At the HSE06 level, a Pt dopant on a Mg site in cubic MgO (magnesium oxide) [No. 225] (minimum-energy configuration at every charge state) (remark: the supercell may bias an open shell's anisotropy; not checked against measurements) shows a transition level above the valence band top at a hydrostatic volume change of -1.5% (+2/+1) of 2.731 eV, a transition level above the valence band top at a hydrostatic volume change of +1.5% (+2/+1) of 2.725 eV, a transition level above the valence band top at -2% biaxial strain in the (001) plane in the most favourable orientation (+2/+1) of 2.519 eV, a transition level above the valence band top at +2% biaxial strain in the (001) plane in the most favourable orientation (+2/+1) of 2.627 eV, a transition level above the valence band top at -1% strain under uniaxial stress along [110] in the most favourable orientation (+2/+1) of 2.655 eV and a transition level above the valence band top at +1% strain under uniaxial stress along [110] in the most favourable orientation (+2/+1) of 2.661 eV.

According to HSE06, an O vacancy paired with a F dopant on an O site in rutile germanium dioxide [No. 136] (minimum-energy configuration at every charge state) (remark: the supercell may bias an open shell's anisotropy; not checked against measurements) has a transition level above the valence band top at a hydrostatic volume change of -1.5% (+1/0) of 3.857 eV, a transition level above the valence band top at a hydrostatic volume change of +1.5% (+1/0) of 3.594 eV, a transition level above the valence band top at -2% biaxial strain in the (001) plane (+1/0) of 3.892 eV, a transition level above the valence band top at +2% biaxial strain in the (001) plane (+1/0) of 3.580 eV, a transition level above the valence band top at -1% strain under uniaxial stress along [100] in the most favourable orientation (+1/0) of 3.754 eV and a transition level above the valence band top at +1% strain under uniaxial stress along [100] in the most favourable orientation (+1/0) of 3.709 eV.

According to HSE06, Na on In's site in zinc-blende InP [F-43m] (in its lowest form at each charge) has a transition level above the valence band top at a hydrostatic volume change of -1.5% (-1/-2) of 0.515 eV, a transition level above the valence band top at a hydrostatic volume change of +1.5% (-1/-2) of 0.524 eV, a transition level above the valence band top at -2% biaxial strain in the (001) plane in the most favourable orientation (-1/-2) of 0.452 eV, a transition level above the valence band top at +2% biaxial strain in the (001) plane in the most favourable orientation (-1/-2) of 0.406 eV, a transition level above the valence band top at -1% strain under uniaxial stress along [110] in the most favourable orientation (-1/-2) of 0.479 eV and a transition level above the valence band top at +1% strain under uniaxial stress along [110] in the most favourable orientation (-1/-2) of 0.498 eV.

At the HSE06 level, a Mo dopant on an Al site in α-alumina [No. 167] (minimum-energy configuration at every charge state) (remark: the supercell may bias an open shell's anisotropy; not checked against measurements) shows a transition level above the valence band top at a hydrostatic volume change of -1.5% (0/-1) of 6.721 eV, a transition level above the valence band top at a hydrostatic volume change of +1.5% (0/-1) of 6.635 eV, a transition level above the valence band top at -2% biaxial strain in the (001) plane (0/-1) of 6.747 eV, a transition level above the valence band top at +2% biaxial strain in the (001) plane (0/-1) of 6.331 eV, a transition level above the valence band top at -1% strain under uniaxial stress along [100] (0/-1) of 6.670 eV and a transition level above the valence band top at +1% strain under uniaxial stress along [100] (0/-1) of 6.618 eV.